{"compound": "4H-SiC", "space_group": "P6_3mc, no. 186", "system": "Hg-on-Si substitution, 4H polytype, charge -1, spin 1/2, on the hexagonal site of Si, about C1 symmetry, nucleus: Hg with 4 C at 2.15 to 2.22 Å, part of the defect, 2.22 Å from the atom with the most spin", "method": "hybrid DFT (HSE06)", "remark": "the isotropic part lacks core polarization", "isotropic ¹⁹⁹Hg hyperfine coupling a [MHz]": -884, "anisotropic ¹⁹⁹Hg hyperfine constant b (A∥ = a + 2b) [MHz]": 180}
{"compound": "regular O atom (as a self-trapping site) near the interface of amorphous HfO2 on amorphous InGaZn4O7", "system": "3.7 Å from interface 1 in a-HfO2, coordinated by 2 Hf", "method": "hybrid DFT (HSE06)", "remark": "one site in one model; shallow levels aren't counted", "stable charge state at the VBM of amorphous InGaZn4O7 [e]": 2, "stable charge state at the CBM of amorphous InGaZn4O7 [e]": 0.00}